Compound, Symmetry, Functional, Remark, Result
Ti3Ni2Ru, P4/mmm, r²SCAN, -, colour CIELAB (L*) 73; colour CIELAB (a*) 1; colour CIELAB (b*) -6; colour CIELAB (C*) 6
C8H16F4O2Te, P-1, r2SCAN+rVV10, -, energy above hull 155 meV/atom; cohesive energy 4.16 eV/atom; density 2.13 g/cm³; formation energy with spin-orbit coupling -0.586 eV/atom
Ru2Zn3Sn2, Pnma, r²SCAN, -, wavelength (dip in reflectance) 620 nm; reflectance (dip in reflectance) 42 %
nickel titanium sulfide (NiTiS2), Pnma, r²SCAN, -, quadrupole coupling size (Ti) 6.48 MHz; highest NQR line (Ti) 1.31 MHz
calcium palladium phosphide (Ca2Pd3P4), I4/mmm, r²SCAN, -, volume 18 Å³ per atom
magnesium iridium phosphide (Mg3Ir2P2), Cmcm, r²SCAN, -, colour CIELAB (L*) 70; colour CIELAB (a*) 5; colour CIELAB (b*) 0.00; colour CIELAB (C*) 5
intermetallic CaPd6Ag5, Immm, r²SCAN, -, nearest neighbours (Pd–Ag) 2.77 Å; nearest neighbours (Ca–Pd) 2.86 Å
intermetallic Ca3AuSn3Bi2, P-62m, r2SCAN+rVV10, -, field gradient Vzz (Ca) -0.26 ×10²¹ V/m²; field gradient's asymmetry (Ca) 0.64; quadrupole coupling size (Ca) 0.258 MHz; highest NQR line (Ca) 0.053 MHz; field gradient Vzz (Sn) 9.73 ×10²¹ V/m²; field gradient's asymmetry (Sn) 0.86
Ba2YCu3O7, Pmmm, HSE, -, sizes of the largest moments within atomic spheres (Cu) 0.67 μB
intermetallic Mg4PdAu5, P4/mmm, r²SCAN, -, interband ε2 (0.5 eV) 74; interband ε2 (0.75 eV) 41; interband ε2 (1 eV) 29; interband ε2 (1.25 eV) 28; interband ε2 (1.5 eV) 21; interband ε2 (2 eV) 12
rubidium potassium copper arsenide (Rb3K2CuAs2), R-3m, r2SCAN+rVV10, -, formation energy -0.5 eV per atom
AgAlGe2O6, C2/c, r2SCAN shifted to the HSE06 gap, -, refractive index at long wavelengths 1.71; electronic permittivity 2.93; refractive index at 589 nm 1.74; birefringence at long wavelengths 0.025; birefringence at 589 nm 0.024; Abbe number 43
protactinium tantalum oxide (PaTaO5), C2/c, r²SCAN, -, formation energy -3.5 eV per atom
Mg2Rh5B2As, P4/mbm, r²SCAN, -, plasma frequency 2.75 eV; rms Fermi velocity 3.08 ×10⁵ m/s; resistivity times mean free path 22.3 ×10⁻¹⁶ Ω m²; lowest plasma frequency 2.49 eV; highest plasma frequency 3.20 eV; resistivity times mean free path along best axis 17.5 ×10⁻¹⁶ Ω m²
AuGeTe, P21/c, r2SCAN+rVV10, -, plasma frequency 3.62 eV; rms Fermi velocity 6.14 ×10⁵ m/s; resistivity times mean free path 25.3 ×10⁻¹⁶ Ω m²; lowest plasma frequency 1.71 eV; highest plasma frequency 4.34 eV; resistivity times mean free path along best axis 17.8 ×10⁻¹⁶ Ω m²
intermetallic Hf4FeZn3, P4/mmm, r²SCAN, "metallic, and in good metals electrons carry most of the heat", bulk over shear modulus 2.28; longitudinal sound speed 4.16 km/s; transverse sound speed 2.19 km/s; mean sound speed 2.45 km/s; Debye temperature 282 K; minimum lattice thermal conductivity 0.71 W/(m K)
intermetallic Ca3LaPt8, P3m1, r²SCAN, -, resistivity times mean free path along worst axis 35.4 ×10⁻¹⁶ Ω m²
Gd2SiO4Te, Pbcm, r²SCAN, -, hole mass (along b) 0.35 m_e; hole mass (along a) 7.0 m_e; hole mass (along c) 32 m_e
intermetallic CaCoGa5, P4/mmm, r²SCAN, -, states at the Fermi level per eV per atom of its element (Ca 3d) 0.32; states at the Fermi level per eV per atom of its element (Co 3d) 0.72; states at the Fermi level per eV per atom of its element (Ga 4s) 0.047; states at the Fermi level per eV per atom of its element (Ga 4p) 0.23
Ti3Ir2Sn3, P-62m, r²SCAN, -, formation energy -0.6 eV per atom
intermetallic Sr2ZnIn2, C2/m, r²SCAN, -, width of hyperbolic range 0.00 eV; mean interband ε2 from 800 to 2500 nm 25
Ti2SiAsTe2, P-4m2, r2SCAN+rVV10, -, theoretical band gap 0.0 eV
SrN, C2/m, r²SCAN, -, shear modulus 28.5 GPa; Young's modulus 70.0 GPa; Poisson ratio 0.23; density 3.95 g/cm³; hydrostatic bulk modulus 40.6 GPa; universal anisotropy index 0.64
ZnCl6, P-1, r2SCAN + spin-orbit coupling, -, valence spin splitting 0.00 meV; valence spin splitting coefficient α 0.00 eV Å; conduction spin splitting 0.00 meV; conduction spin splitting coefficient α 0.00 eV Å